Computed values

## α-cristobalite SiO2(101) with a single-silanol density of 4.9 nm⁻², band of the Si-O stretch of O bonded to Ge and Si (mixed with the bend of OH bonded to Ge; Ge-O stretch of O bonded to Ge and Si; 2 modes per cell) at the reacting site before the step Ge-O-H* + HfCl4 → Ge-O-HfCl3* + HCl (earlier: GeCl4 binds at O-H and loses Cl as HCl, then H2O replaces the grafted group's Cl with OH, releasing HCl (three times)), slab model with a cell area of 1.6 nm²
GGA-PBEsol results
remark: such values missed their lab check in r2SCAN+rVV10
intensity-weighted harmonic frequency ΣI_iω_i/ΣI_i: 1118 cm⁻¹